Calculated properties

Hf7ZrN8 (space group P-1) by r²SCAN => lattice parameter a 3.204 Å, cell parameter along the b axis 7.166 Å, unit cell dimension c 8.489 Å
hafnium chromium aluminum germanide (Hf3CrAl3Ge2) (space group P31m) by GGA-PBEsol => lattice parameter a 6.557 Å, unit cell dimension c 4.015 Å
lanthanum yttrium lutetium oxide (La2YLu3O9) (space group P3m1) by r²SCAN => lattice parameter a 3.715 Å, unit cell dimension c 17.65 Å
wurtz-stannite Ag2CdGeS4 by HSE => lattice parameter a 7.833 Å, cell parameter along the b axis 7.137 Å, unit cell dimension c 6.663 Å
ordered InSe0.5S0.5 (space group P3m1), tellurium replacing selenium (site 2 of 3), 1 in 9 by r2SCAN+D3(BJ) => lattice parameter a 3.964 Å, unit cell dimension c 24.97 Å, average distance from the impurity site to the 3 nearest atoms 2.791 Å, volume change per atom 1.349 %
CuCr4AlSe8 (space group F-43m), I substituting for Se (next to 3 Cr and 1 Cu), 6.25% I by r²SCAN => lattice parameter a 10.56 Å, average distance from the impurity site to the 4 nearest atoms 2.730 Å, volume change per atom 2.234 %
tin germanide (Sn5Ge7) (space group P-4m2) by r²SCAN => lattice parameter a 4.277 Å, unit cell dimension c 18.24 Å
Pt-Ag compound PtAg3 (space group Pm-3m), bismuth replacing silver, 1 in 24 by r²SCAN => lattice parameter a 4.072 Å, average distance from the impurity site to the 12 nearest atoms 2.934 Å, volume change per atom 1.516 %